DFT results

Hf at the Σ19 symmetric tilt grain boundary of bcc Mo with boundary plane (116) and tilt axis [1-10] (area per solute atom of 0.61 nm²) was studied in DFT-PBEsol (remark: only its sign in r2SCAN was checked against measurements), where its change in Griffith work of interfacial separation per solute atom (Rice-Wang, negative if embrittling), solute at the energetically preferred site on either fracture surface equals 0.29 eV.